Within band alignment (HSE06, as a correction to r²SCAN+rVV10), a (2 0 1)-oriented surface of Li$_6$MgTe$_4$ (lithium magnesium telluride) (space group P4$_2$/nmc, tetragonal) (against: InP) is found to have an E$_{CBM}$ − E$_{CBM}$(InP) for the most stable facet in HSE06 of 2.37 eV, an E$_v$(InP) − E$_v$ (HSE06, lowest-energy facet) of -0.45 eV and a lower of the HSE06 electron and hole injection barriers from InP of -0.45 eV.
The (010) surface of Na2SrTeI2 (space group Ibam) (against: InP) was studied in band alignment (HSE06, as a correction to r²SCAN+rVV10), where its E$_{CBM}$ − E$_{CBM}$(InP) for the most stable facet in HSE06 equals 2.46 eV, its E$_v$(InP) − E$_v$ (HSE06, lowest-energy facet) equals -0.26 eV and its lower of the HSE06 electron and hole injection barriers from InP equals -0.26 eV.